Simulation summary

- Cs₄STe (space group No. 166): PBEsol0 computed minimum direct energy gap 3.546 eV
- La₂SeS₃ (space group No. 44): r2SCAN theoretical density 4.597 g/cm3, average nearest-neighbor distance 2.633 Å, unit-cell edge length a 4.282 Å, b 13.68 Å, c 5.588 Å, average nearest-neighbor distance for selenium atoms 2.252 Å
- In₃LuC₆N₁₂ (space group No. 146): r2SCAN computed E_gap 2.95 eV
- Mo3Te2SSe3 (space group Cm): rVV10 compression modulus 47 GPa
- AgYPbS₂Se (space group No. 63): PBEsol (remark: without LO-TO splitting) maximum zone-center phonon frequency (no LO-TO splitting) 268 1/cm
- Cd2Zn4SeS5 (space group P1): Stillinger-Weber (force field) average volume per atom 22.0 Å3/atom
- Au3SnBiSb (space group Cmcm): HSE06 computed E_gap 0.00 eV
- PdV₂SrSe₈ (space group No. 147): r2SCAN reciprocal of the direction-averaged inverse hole effective mass 0.853 m_e
- V3In (space group Cmmm): PBEsol (remark: without LO-TO splitting) maximum zone-center phonon frequency (no LO-TO splitting) 289 1/cm
- SnGaAgSe₄ (space group No. 82): PBEsol average volume per atom 26.2 Å3/atom
- HfTiPt2W2 (space group Imm2): r2SCAN+rVV10 average volume per atom 17.0 Å3/atom
- SbO₂At (space group No. 63): r2SCAN+D3(BJ) (remark: without LO-TO splitting) maximum zone-center phonon frequency (no LO-TO splitting) 716 1/cm
- SnCuPdLu (space group No. 216), in the unit cell of ScPdCuSn: r2SCAN electronic density of states near the Fermi level (within about 0.2 eV) 0.293 states/eV per atom, avg. Fermi velocity v_F 6.745 10⁵ m/s
- SrBa₂O₃ (space group No. 71), uniaxial strain ε = -3% along [010]: r2SCAN strain energy 7.331 meV per atom, σ_uniaxial (tensile > 0) -4.114 GPa
- Bi₂LaNaO₆ (space group No. 146): HSE06 computed minimum direct energy gap 2.141 eV, reciprocal of the direction-averaged inverse hole effective mass 0.967 m_e
- Ru5Al (space group P-62m), on the lattice of Cu5Al: rev-vdW-DF2 electronic density of states near the Fermi level (within about 0.2 eV) 1.061 states/eV per atom